Q: What does r2SCAN+rVV10 give for Cu_i in HgLi2SnTe4 (I-42m)?
A: The net cell magnetic moment change ΔM for one added Cu atom is 0.00 μB.

Task: estimate the r2SCAN meta-GGA result for Cu_i in InMg2Sc7Se2Te14Ti (R3m).
Answer: net cell magnetic moment change ΔM for one added Cu atom 0.94 μB